[SCAN+rVV10] CaAuBiSe3 (010) surface (P21/m), t_film = 8.1 Å: electron affinity = 3.92 eV
[DFT-r2SCAN] MgGa2Al2 (I4/mmm): volume = 18.6 Å³/atom
[DFT-PBEsol] Ca2MgCu4 (I4/mcm): density of states within about 0.4 eV of the Fermi level = 0.465 states/eV per atom
[r2SCAN+SOC] rock-salt ScP, sulfur substituting for phosphorus (S_P), substituted fraction x = 1/27 (remark: doubtful: it includes the strain energy of another functional's geometry): substitution energy = -1.60 eV
[DFT-r2SCAN] CuAl2O4 (I41/amd): density of states within about 0.4 eV of the Fermi level = 0.425 states/eV per atom, spin polarisation near the Fermi level = -96.70 %, largest spin moment on one atom = 0.668 μB
[SevenNet-l3i5 (machine-learned potential)] RuCoNiCu2Al5 (Amm2): shear modulus (Hill average) = 39.37 GPa, Young's modulus (Hill average) = 109.3 GPa, highest zone-centre vibration of the computed cell = 357.2 cm⁻¹, energy of mixing from RuNi2Cu2Al5 and RuCo2Cu2Al5 in the Amm2 structure = -4.082 meV/atom, Poisson's ratio (Hill average) = 0.388, longitudinal speed of sound in a polycrystal = 5.863 km/s
[DFT-HSE06] La3Cu (100) surface (Imm2), t_film = 5.4 Å (remark: doubtful: it includes the strain energy of another functional's geometry): surface energy = 0.86 J/m2
[r2SCAN+SOC] La2Zn2Al3 (P21/m), neutral Al vacancy (9-fold site), 28-atom cell, from the pure elements: defect formation energy = 1.49 eV